## Nb2VMoSe6 (space group P6322)
DFT (r2SCAN) results
E_form: -0.97 eV per atom